Mg5AuIn (space group P4/mmm) by r2SCAN => interband ε2 (3 eV) 9.0, interband ε2 (5 eV) 1.6
YTi2Co3 (space group P4/mmm) by r2SCAN => interband ε2 (3 eV) 22, interband ε2 (5 eV) 8.7
Sc2PtS (space group Cmcm) by r2SCAN => interband ε2 (3 eV) 9.6, interband ε2 (5 eV) 7.7
CoNiPt (space group I4mm) by r2SCAN => interband ε2 (0.5 eV) 79, interband ε2 (0.75 eV) 55, interband ε2 (1 eV) 46, interband ε2 (1.25 eV) 39, interband ε2 (1.5 eV) 30, interband ε2 (2 eV) 29
Ca2LaSbN (space group P4/mmm) by r2SCAN => interband ε2 (3 eV) 7.1, interband ε2 (5 eV) 6.6
ScNi4Cd (space group F-43m) by r2SCAN => interband ε2 (3 eV) 11, interband ε2 (5 eV) 8.4
Ta5NbMn4 (space group P4/mmm) by r2SCAN => interband ε2 (3 eV) 26, interband ε2 (5 eV) 16
CaLaMg2 (space group P4/mmm) by r2SCAN => interband ε2 (0.5 eV) 57, interband ε2 (0.75 eV) 39, interband ε2 (1 eV) 29, interband ε2 (1.25 eV) 23, interband ε2 (1.5 eV) 21, interband ε2 (2 eV) 14
BaCaCuGe3 (space group Fmmm) by r2SCAN => interband ε2 (3 eV) 13, interband ε2 (5 eV) 6.9
SrAg4Ga (space group Cmmm) by r2SCAN => interband ε2 (3 eV) 3.8, interband ε2 (5 eV) 4.2
TaMn2 (space group Fd-3m) by r2SCAN => interband ε2 (0.5 eV) 85, interband ε2 (0.75 eV) 59, interband ε2 (1 eV) 45, interband ε2 (1.25 eV) 38, interband ε2 (1.5 eV) 37, interband ε2 (2 eV) 29
NdTl3 (space group Pm-3m) by r2SCAN => interband ε2 (3 eV) 12, interband ε2 (5 eV) 5.0
SrMgIn2Ga2 (space group P-3m1) by r2SCAN => interband ε2 (0.5 eV) 33, interband ε2 (0.75 eV) 29, interband ε2 (1 eV) 45, interband ε2 (1.25 eV) 29, interband ε2 (1.5 eV) 25, interband ε2 (2 eV) 26
Au2SbP2 (space group C2/m) by r2SCAN => interband ε2 (3 eV) 16, interband ε2 (5 eV) 9.1
Ag3Al5 (space group Amm2) by r2SCAN => interband ε2 (3 eV) 11, interband ε2 (5 eV) 2.7
Cu3Zn (space group Pm-3m) by r2SCAN => interband ε2 (3 eV) 7.3, interband ε2 (5 eV) 6.2
Pd3Au4In (space group Immm) by r2SCAN => interband ε2 (3 eV) 8.9, interband ε2 (5 eV) 5.6
antimony (space group Cmce) by r²SCAN+rVV10 => interband ε2 (3 eV) 23, interband ε2 (5 eV) 6.8
CaPd6Au2 (space group P4_2/mnm) by r2SCAN => interband ε2 (3 eV) 11, interband ε2 (5 eV) 6.1
PdTeSe4 (space group C2/m) by r²SCAN+rVV10 => interband ε2 (0.5 eV) 7.3, interband ε2 (0.75 eV) 6.0, interband ε2 (1 eV) 5.9, interband ε2 (1.25 eV) 8.3, interband ε2 (1.5 eV) 22, interband ε2 (2 eV) 26
La2PtSi (space group P2_1/m) by r2SCAN => interband ε2 (3 eV) 9.7, interband ε2 (5 eV) 9.6
NbIr5 (space group Cmmm) by r2SCAN => interband ε2 (3 eV) 29, interband ε2 (5 eV) 10
Y3PdGa3Ge2 (space group P-62m) by r2SCAN => interband ε2 (0.5 eV) 28, interband ε2 (0.75 eV) 26, interband ε2 (1 eV) 19, interband ε2 (1.25 eV) 24, interband ε2 (1.5 eV) 25, interband ε2 (2 eV) 22
TaIrB3 (space group Cmcm) by r2SCAN => interband ε2 (0.5 eV) 51, interband ε2 (0.75 eV) 44, interband ε2 (1 eV) 36, interband ε2 (1.25 eV) 31, interband ε2 (1.5 eV) 29, interband ε2 (2 eV) 21